Calculated properties

1. VB2F8 (C2/m): HSE06+D3(BJ) calculated maximum gap around the Fermi energy 5.124 eV, calculated energy gap between occupied and unoccupied states 5.124 eV, maximum local spin moment 2.466 μB
2. ZrTiSnS6 (P3m1), Ga replacing Ti, substitution level 1/4: HSE06+D3(BJ) calculated maximum gap around the Fermi energy 0.488 eV, calculated energy gap between occupied and unoccupied states 0.000 eV
3. MgCd2HgTe4 (I-4), P replacing Te, substitution level 1/16: DFT-PBEsol calculated maximum gap around the Fermi energy 0.703 eV, calculated energy gap between occupied and unoccupied states 0.000 eV
4. BaCuBiTe3 (P-1), neutral Bi vacancy, 36-atom cell: DFT-HSE06 calculated maximum gap around the Fermi energy 1.540 eV, calculated energy gap between occupied and unoccupied states 0.000 eV
5. Ge15SbSi32 (P3m1): DFT-HSE06 calculated maximum gap around the Fermi energy 0.727 eV, calculated energy gap between occupied and unoccupied states 0.000 eV
6. HfTi2SiO8 (Cmm2): optB88-vdW calculated maximum gap around the Fermi energy 1.674 eV, calculated energy gap between occupied and unoccupied states 1.674 eV
7. Ga7AlN6P2 (Cm), S replacing P (next to 1 Al and 3 Ga), substitution level 1/4: DFT-HSE06 calculated maximum gap around the Fermi energy 0.328 eV, calculated energy gap between occupied and unoccupied states 0.000 eV
8. pilsenite (Bi4Te3) (R-3m), Sb substituting for Bi (6-fold site), 6.25% Sb: PBE0 (remark: doubtful) calculated maximum gap around the Fermi energy 0.640 eV, calculated energy gap between occupied and unoccupied states 0.640 eV
9. LuScB2O6 (R-3), neutral Sc vacancy, 40-atom cell: r2SCAN0 calculated maximum gap around the Fermi energy 5.236 eV, calculated energy gap between occupied and unoccupied states 0.000 eV, total magnetization of the cell 3 μB, maximum local spin moment 0.373 μB
10. SrGe2O5 (C2/c), Rb replacing Sr, substitution level 1/4: GW (G0W0 from r2SCAN) calculated maximum gap around the Fermi energy 2.513 eV, calculated energy gap between occupied and unoccupied states 1.927 eV
11. monoclinic AlNbO4 (C2/m): GAM calculated maximum gap around the Fermi energy 3.642 eV, calculated energy gap between occupied and unoccupied states 3.642 eV
12. BaAgBiSe3 (P21/m), Sb replacing Bi, substitution level 1/4: N12 calculated maximum gap around the Fermi energy 0.885 eV, calculated energy gap between occupied and unoccupied states 0.885 eV